Computed values

Task: estimate the PBEsol result for tetragonal FeCu2Ga in #123 (same cell size and shape as FeNi2Ga).
Answer: magnetization M 0.38 μB per atom

Q: What does HSE06 give for monoclinic Mn2RhSe4 in #12 (parallel (FM) spin order)?
A: The magnetization M is 1.21 μB per atom.

Q: What does rev-vdW-DF2 give for monoclinic CuF3 in #12 (+3% shear deformation between [010] and [001])?
A: The magnetization M is 0.50 μB per atom.

Task: estimate the WC result for tetragonal LaFe2AlO6 in #123.
Answer: magnetization M 0.57 μB per atom

Q: What does AM05+SOC give for trigonal Co3CuIn4 in #156?
A: The magnetization M is 0.59 μB per atom.

Q: What does HSE06 give for monoclinic Co3Ag3Cu in #8?
A: The magnetization M is 0.89 μB per atom.

Task: estimate the PBEsol result for monoclinic Ag2MnGaSe4 in #5.
Answer: magnetization M 0.50 μB per atom

Task: estimate the PBEsol result for tetragonal MgMnSi in #129 (+2.4% axial strain in the [001] direction).
Answer: magnetization M 0.58 μB per atom